SrAg2 (Imma) by r2SCAN (remark: doubtful: the k-mesh, or the interpolation on it, may be too coarse) -> density of states within about 0.4 eV of the Fermi level 0.378 states/eV per atom
orthorhombic PdS2 (Pbca), neutral S-on-Pd antisite, 24-atom cell by LDA -> density of states within about 0.4 eV of the Fermi level 0.199 states/eV per atom
tetragonal WSi2 (I4/mmm), neutral N interstitial, 27-atom cell by PBEsol -> density of states within about 0.4 eV of the Fermi level 0.154 states/eV per atom
NbRu3 (P4/mmm), Co substituting for Ru (site 2 of 2), under -1.6% of biaxial strain in the (001) plane, 1 in 24 by r2SCAN -> density of states within about 0.4 eV of the Fermi level 1.029 states/eV per atom
TaMoS4, freestanding sheet by optB88-vdW -> density of states within about 0.4 eV of the Fermi level 0.461 states/eV per atom
Pt2Al3 (No. 164) by LAK -> density of states within about 0.4 eV of the Fermi level 0.170 states/eV per atom
tetragonal rutile VO2, at a (001) biaxial strain of +2.4% by WC -> density of states within about 0.4 eV of the Fermi level 0.562 states/eV per atom, spin polarisation near the Fermi level 75.18 %, largest spin moment on one atom 0.994 μB
Si3C (Imm2), neutral C vacancy, 40-atom cell by GFN1-xTB (tight binding) -> density of states within about 0.4 eV of the Fermi level 0.140 states/eV per atom
Hf6NiSb2 (P-62m), Bi substituting for Sb, 25% Bi by PBEsol -> density of states within about 0.4 eV of the Fermi level 0.627 states/eV per atom
Pt3SSe5 (No. 156), point defect Cr_Pt (site 2 of 3), 1/12 substitution by vdW-DF-C09 -> density of states within about 0.4 eV of the Fermi level 0.220 states/eV per atom, spin polarisation near the Fermi level 3.15 %, net spin moment of the cell 2.913 μB, largest spin moment on one atom 3.010 μB
tetragonal Pt2Si by PBE -> density of states within about 0.4 eV of the Fermi level 0.282 states/eV per atom
BaPd2As2 (No. 10) by r2SCAN -> density of states within about 0.4 eV of the Fermi level 0.376 states/eV per atom